First-principles data

Nb3Al2 (P4/mbm) | DFT-r2SCAN | L* value: 76 | color coordinate a*: 0.00 | b* coordinate in CIELAB colour space: 0.00 | CIELAB chroma C*: 0.00
TaRu2Be (#225) | DFT-r2SCAN | ωp: 5.19 eV | vF,rms: 4.19 ×10⁵ m/s | interconnect figure of merit ρλ: 8.16 ×10⁻¹⁶ Ω m²
FePtAl2 (#123) | DFT-r2SCAN | heat of formation: -0.66 eV/atom
K2Hg2Br5 (C2/m) | r2SCAN+rVV10 | L* value: 50 | color coordinate a*: 36 | b* coordinate in CIELAB colour space: 19 | CIELAB chroma C*: 41
CsPu2O6 (#2) | r2SCAN+U | distance to the convex hull: 63 meV per atom | density: 6.81 g/cm³
BaSc(BO3)2 (#15) | DFT-r2SCAN | CBM effective mass: 2.40 mₑ
Sr3Rh2Pd2Sb4 (P-3m1) | r2SCAN+rVV10 | average net Bader charge per Sr atom: 1.42 e | average net Bader charge per Rh atom: -0.57 e | average net Bader charge per Pd atom: -0.86 e | average net Bader charge per Sb atom: -0.35 e
IrPt2Au (#166) | DFT-r2SCAN | heat of formation: 0.08 eV/atom
K5U2Cl12 (#12) | r2SCAN+U | current spin polarization: 100 %
Sc3Se3S (#214) | DFT-r2SCAN | ωp: 2.68 eV | vF,rms: 3.79 ×10⁵ m/s | interconnect figure of merit ρλ: 27.0 ×10⁻¹⁶ Ω m²
WTe2 (tungsten ditelluride) (#160) | r2SCAN shifted to the HSE06 gap with spin–orbit coupling | refractive index perpendicular to the c axis at 589 nm: 4.57 | index of refraction for c-polarized light (589 nm): 3.79
ScWMo2 (#44) | DFT-r2SCAN | unscreened free-electron (Drude) plasma energy: 5.24 eV | minimum unscreened plasma energy over polarizations: 4.43 eV | first (lowest) plasmon energy: 10.49 eV | LSPR quality factor −ε′/ε″ (λ = 633 nm): 0.09 | solar absorptance of an opaque sample: 36 % | VLT (10 nm film): 15 %
LaGd2Mg3Pd2Au (#38), 155Gd Mössbauer parameters | DFT-r2SCAN | δ(Gd) relative to the SmPd3 source: 0.23 mm/s | gadolinium nuclear quadrupole coupling e²Qq: -1.89 mm/s | electric field gradient (EFG) Vzz at gadolinium nuclei: -4.30 ×10²¹ V/m² | gadolinium electric field gradient (EFG) asymmetry parameter: 0.42
C5H5N3OS (#14) | r2SCAN+rVV10 | average net Bader charge per C atom: 0.53 e | average net Bader charge per H atom: 0.28 e | average net Bader charge per O atom: -1.24 e | average net Bader charge per N atom: -1.00 e | average net Bader charge per S atom: 0.18 e
Hf2Zr8Ti (C2/m) | DFT-r2SCAN | magnetization M: 0.00 μB/atom
Y2NiSn3 (#8), 119Sn Mössbauer parameters | DFT-r2SCAN | site-averaged isomer shift δIS (CaSnO3 or SnO2 reference): 1.95 mm/s
Co2NiIrAl4 (#166) | DFT-r2SCAN | occupation n_3d per Co atom: 8.0 | centroid of the occupied Co 3d PDOS (EF = 0): -2.20 eV | occupation n_3d per Ni atom: 8.9 | centroid of the occupied Ni 3d PDOS (EF = 0): -2.56 eV | occupation n_5d per Ir atom: 8.3 | centroid of the occupied Ir 5d PDOS (EF = 0): -3.73 eV
La2Rh3ZnGa4 (P-4m2) | DFT-r2SCAN | unscreened free-electron (Drude) plasma energy: 4.12 eV | minimum unscreened plasma energy over polarizations: 2.70 eV | first (lowest) plasmon energy: 13.23 eV | LSPR quality factor −ε′/ε″ (λ = 633 nm): 0.25 | solar absorptance of an opaque sample: 36 % | VLT (10 nm film): 26 %
NaGdFeH6 (F-43m) | DFT-r2SCAN | C11: 145 GPa | C12: 36.7 GPa | C44: 48.4 GPa
Ir2In3 (#71) | DFT-r2SCAN | volume: 19.1 Å^3/atom
SrCaPb (#62) | DFT-r2SCAN | average net Bader charge per Sr atom: 1.31 e | average net Bader charge per Ca atom: 1.29 e | average net Bader charge per Pb atom: -2.61 e
RbK2Rh3F12 (#166) | r2SCAN shifted to the HSE06 gap | energy at which direct absorption first reaches 1 per micrometre: 3.40 eV | calculated E_onset − Eg: 0.07 eV | energy at which direct absorption first reaches 10 per micrometre: 3.59 eV | α_dir(589 nm): 0.00 per μm | theoretical maximum power conversion efficiency of a 0.5 μm thick solar cell from direct absorption: 1.7 %
Mg2Pd2Si3 (C2/m) | DFT-r2SCAN | ωp: 5.56 eV | vF,rms: 8.20 ×10⁵ m/s | interconnect figure of merit ρλ: 13.6 ×10⁻¹⁶ Ω m² | min. plasma freq.: 5.34 eV | maximum plasma frequency: 5.75 eV | ρλ product along the best axis: 12.8 ×10⁻¹⁶ Ω m²
Ba2Ag3ZnSn4 (#115) | DFT-r2SCAN | N(EF): 0.40 per eV per atom